First-principles data

* Li$_8$VO$_6$ [R$\bar{3}$, #148], ε$_{biax}$ = +2.25% in the (0001) plane: GGA-PBEsol strain perpendicular to the (0001) plane -1.450 %
* ordered Cd$_{0.5}$Zn$_{0.5}$S$_{0.5}$Se$_{0.5}$ [R3m, #160], ε$_{biax}$ = +1% in the (0001) plane: GGA-PBEsol strain perpendicular to the (0001) plane -0.728 %
* In5P4As [R3m], -1.5% biaxial strain in the (0001) plane: GGA-PBE strain perpendicular to the (0001) plane 0.841 %
* Zr$_2$CSn MAX phase [P6$_3$/mmc, #194], ε$_{biax}$ = -1.5% in the (0001) plane: r²SCAN strain perpendicular to the (0001) plane 1.192 %
* 4Hb-TaSe2 [P63/mmc], -1.2% biaxial strain in the (0001) plane: PBE+D3(BJ) strain perpendicular to the (0001) plane 0.495 %
* TiMoCo$_6$ [P$\bar{6}$m2, #187], ε$_{biax}$ = +2.4% in the (0001) plane: r²SCAN strain perpendicular to the (0001) plane -1.355 %
* ordered Mg$_{0.5}$Zn$_{0.5}$ [P6$_3$/mmc, #194], ε$_{biax}$ = -1% in the (0001) plane: GGA-PBEsol strain perpendicular to the (0001) plane 1.081 %
* ordered Ga$_{0.6}$Al$_{0.4}$Sb [R3m, #160], ε$_{biax}$ = +4.5% in the (0001) plane: GGA-PBE strain perpendicular to the (0001) plane -2.004 %
* MgZn2O3 [R3], +2.4% biaxial strain in the (0001) plane: GGA-PBEsol strain perpendicular to the (0001) plane -2.905 %
* ordered In$_{0.5}$Ga$_{0.5}$Se [R3m, #160], ε$_{biax}$ = +3% in the (0001) plane: PBE+D3(BJ) strain perpendicular to the (0001) plane -2.251 %
* Ga$_6$AlP$_3$As$_4$ [R3m, #160], ε$_{biax}$ = +2% in the (0001) plane: GGA-PBEsol strain perpendicular to the (0001) plane -0.897 %
* Ga$_2$NP [P3m1, #156], ε$_{biax}$ = -3% in the (0001) plane: GGA-PBE strain perpendicular to the (0001) plane 1.428 %